{"compound": "wolfram (W)", "space_group": "Im-3m, no. 229", "system": "W-site Zr at the energy barrier top for 1/2[1-11] shear on (110)", "method": "PBEsol on r2SCAN geometries", "remark": "not checked against measurements", "ΔE_seg (site adjacent to the fault plane, nearest position, negative = segregation favored) [eV]": -0.258}
{"compound": "gallium mononitride (GaN)", "space_group": "P63mc, no. 186", "system": "Ga-site In at the (0001) ESF, defect charge of 0", "method": "HSE06 on r2SCAN geometries", "remark": "not checked against measurements", "ΔE_seg (site adjacent to the fault plane, nearest position, negative = segregation favored) [eV]": 0.001, "minimum segregation energy among sites near the fault, negative if attractive [eV]": -0.006}